When a Zn atom (bonded to 4 O; 3.59 Å from the defect) at an O vacancy (charge +2; the missing O was bonded to 2 In, 1 Ga and 1 Zn; nearest metals Ga at 2.1 Å, In at 2.2 Å, In at 2.7 Å, Zn at 2.9 Å and Ga at 3.1 Å) in amorphous InGaZnO4 of low density (4.75 g/cm³) is calculated with r²SCAN (remark: not checked against measurements; a learned potential made the glass; includes a lasting rearrangement of the glass; without the cell's charged background, about 0.2 eV higher per unit of positive charge; with the core hole its sign may differ), the initial-state Zn 1s binding-energy shift (relative to its element's mean in the defect-free film) is 0.40 eV and the initial-state Zn 1s binding-energy shift (relative to the same atom without the defect) is 0.03 eV.

When a Zn atom (bonded to 5 O; to 4 O without the defect; 3.66 Å from the defect) at interstitial H (charge -1; as H on metal; nearest metals Zn at 1.6 Å, In at 2.1 Å, Ga at 2.4 Å, Ga at 3.1 Å and Ga at 3.2 Å) in a-In–Ga–Zn–O with cation ratio In:Ga:Zn = 1:3:2 is calculated with r²SCAN (remark: not checked against measurements; a learned potential made the glass; usually not the lowest form at this charge; includes a lasting rearrangement of the glass; without the cell's charged background, about 0.2 eV higher per unit of positive charge; with the core hole its sign may differ), the initial-state Zn 1s binding-energy shift (relative to its element's mean in the defect-free film) is -0.14 eV and the initial-state Zn 1s binding-energy shift (relative to the same atom without the defect) is -0.57 eV.

When a Zn atom (bonded to 4 O; 3.37 Å from the defect) at interstitial H (charge +1; as a hydroxyl; nearest metals Zn at 2.4 Å, Zn at 2.5 Å, In at 2.5 Å, Zn at 2.5 Å and Ga at 2.6 Å) in a-In–Ga–Zn–O with cation ratio In:Ga:Zn = 5:1:6 is calculated with r²SCAN (remark: not checked against measurements; a learned potential made the glass; without the cell's charged background, about 0.2 eV higher per unit of positive charge; with the core hole its sign may differ), the initial-state Zn 1s binding-energy shift (relative to its element's mean in the defect-free film) is 0.31 eV and the initial-state Zn 1s binding-energy shift (relative to the same atom without the defect) is 0.08 eV.

We ran r²SCAN on a Zn atom (bonded to 4 O; 2.96 Å from the defect) at interstitial H (charge -1; as a hydroxyl; nearest metals Zn at 2.5 Å, Zn at 2.6 Å, Zn at 2.7 Å, Zn at 3.0 Å and Zn at 3.0 Å) in amorphous Ga-Zn oxide (Ga:Zn = 1:5) (remark: not checked against measurements; a learned potential made the glass; it may ionize in a larger cell; metals trap two of the electrons, and in HSE06 such forms are almost never as stable as charge +1; without the cell's charged background, about 0.2 eV higher per unit of positive charge; with the core hole its sign may differ) and found that its initial-state Zn 1s binding-energy shift (relative to its element's mean in the defect-free film) is -0.05 eV and its initial-state Zn 1s binding-energy shift (relative to the same atom without the defect) is 0.24 eV.